DFT results

Within HSE06 on r2SCAN geometries, Cr_Si at the Si core of the vacancy-type Frank partial dislocation in SiC (P6_3mc) (4H, 1/4[0001] Burgers vector, ⟨11-20⟩ line, (0001) fault, lowest core configuration found, one defect per 12.3 Å of dislocation line) (remark: the same calculation in r2SCAN missed its lab check in Si) is found to have a dislocation binding energy with the Fermi level at the middle of the band gap, positive if attractive, defect charge 0 in the bulk and -1 at the dislocation core of 1.35 eV, an E_b to the dislocation (q = 0, E_b > 0 attractive) of 1.19 eV and an E_b to the dislocation (q = -1, E_b > 0 attractive) of 2.15 eV.
Interstitial O at the Ga core of the 90° Shockley partial in GaAs (F-43m) (Burgers vector 1/6⟨112⟩, line along ⟨110⟩, glide plane (111), core structure: glide set, with the double-period reconstruction, one defect per 16.0 Å of line) was studied in dielectric-dependent r2SCAN hybrid on r2SCAN geometries (remark: the same calculation in r2SCAN missed its lab check in Si; includes the potential of a charged line, which depends on the cell), where its dislocation binding energy with the Fermi level at the middle of the band gap, positive if attractive, defect charge 0 in the bulk and +2 at the dislocation core equals 1.55 eV.